First-principles data

- AuBr3Na4 [Cmmm]: GAM electron effective mass 0.38 electron masses
- half-Heusler AuScSn [F-43m], -3% [001] uniaxial strain: DFT-r2SCAN density 8.930 g/cm³, mean distance to the nearest neighbour 2.794 Å, shortest distance from Au to its first shell of neighbours 2.794 Å, longest distance from Au to its first shell of neighbours 2.794 Å, mean transverse strain 1.036 %
- AlGaLa6Zn4 [I4/mmm]: optB86b-vdW density of states within about 0.4 eV of the Fermi level 0.935 states/eV per atom
- InSbSe3 [R3c]: vdW-DF (remark: without LO-TO splitting) highest zone-center phonon 179 cm⁻¹
- Nb2PbC [P63/mmc], on the lattice of Nb2GaC: DFT-r2SCAN calculated band gap 0.00 eV
- AuKS [Pnma]: DFT-HSE06 formation energy -0.84 eV per atom
- TiPt2Ga [P63/mmc]: HSEsol lowest optical phonon at the zone centre (negative if imaginary) 45.75 cm⁻¹
- Ba3Sb4Zn2 [C2/m]: DFT-PBEsol formation energy -0.77 eV per atom
- CdMgS3SeZn2 [Cm]: DFT-PBEsol bulk modulus 65 GPa
- GeTeTi [P4/nmm]: DFT-PBEsol (remark: without LO-TO splitting) highest zone-center phonon 279 cm⁻¹
- Sr2Zn2BiSbF2 [P4mm]: MS0 formation energy -1.77 eV per atom
- As2La3Se [Immm]: SevenNet-0 (machine-learned potential) lowest optical phonon at the zone centre (negative if imaginary) 62.50 cm⁻¹